Task: estimate the r²SCAN result for the Mg5La2Sc(100) surface (I4/mmm) (5.0-Å-thick slab) (remark: doubtful: the cells may differ in a second way, such as a distortion that only some of them made, so their differences needn't come from the stated change).
Answer: work function φ 3.43 eV

Task: estimate the r2SCAN+D3(BJ) result for a sheet of TiSnSSe3 (Pm) (2 layers).
Answer: work function φ 6.03 eV

Task: estimate the PBEsol result for the BiO2(001) surface (C2/c) (14.6-Å-thick slab).
Answer: work function φ 6.39 eV

Q: What does PBEsol give for a (001) film of AuBi (about 12 Å thick, with Ag for the outermost Au)?
A: The work function φ is 4.41 eV.

Task: estimate the LDA result for the ordered YTe0.5S0.5(11-20) surface (P63/mmc) (6.0-Å-thick slab).
Answer: work function φ 3.35 eV

Task: estimate the v2-sregTM result for the Ru2CuAl3(100) surface (P4/nmm) (10.6-Å-thick slab).
Answer: work function φ 4.90 eV

Q: What does PBEsol give for the FeCoPd2(100) surface (I4/mmm) (3.7-Å-thick slab)?
A: The work function φ is 4.77 eV.

Task: estimate the HSE06 result for the VNi2Al(110) surface (Fm-3m) (10.1-Å-thick slab).
Answer: work function φ 4.57 eV